According to DFT-PBE, the V-Co-Ni compound VCoNi3 [Cm, #8] has an atomic volume of 11 Å^3/atom.